| crystal | symmetry | system | functional | result |
|---|---|---|---|---|
| MnCoNi2 | Pmmm | -0.75% uniaxial strain along [010] | DFT-PBE | unit-cell parameter a 2.565 Å; lattice constant b 3.522 Å; c lattice constant 5.068 Å; calculated density 8.390 g/cm3; ⟨d_NN⟩ 2.484 Å; minimum first-shell distance around Co 2.500 Å |
| InGaAl2N4 | I-4 | at 10 GPa | DFT-PBEsol | mean atomic volume 11.2 A^3/atom |